crystal & case & method & remark & log₁₀[r(1 Torr, 25 °C)/s⁻¹] for reaction from the gas phase (r per free site) & log₁₀[r(1 Torr, 250 °C)/s⁻¹] for reaction from the gas phase (r per free site) & log₁₀[r(1 Torr, 600 °C)/s⁻¹] for reaction from the gas phase (r per free site) & base-10 logarithm of the first-order rate constant in s⁻¹ for reaction of the adsorbed reactant at 25 °C & base-10 logarithm of the first-order rate constant in s⁻¹ for reaction of the adsorbed reactant at 250 °C & base-10 logarithm of the first-order rate constant in s⁻¹ for reaction of the adsorbed reactant at 600 °C \\
\hline
(101) surface of α-cristobalite SiO2 with a single-silanol density of 4.9 nm⁻² & etch step (*O)3SiF + H2O(g) → (*O)2SiF(OH) + *OH (H2O breaking the Si-O back bond; biaxially strained by +2%), computational cell spanning 1.70 nm² in the surface plane & transition-state theory on HSE06-D3(BJ)//r2SCAN+rVV10 with a ωB97M-V cluster correction & r2SCAN+rVV10 missed its lab check on barriers; a higher saddle may lie on the way & -15.8 & -8.2 & -3.9 & -15.5 & -3.5 & 2.8 \\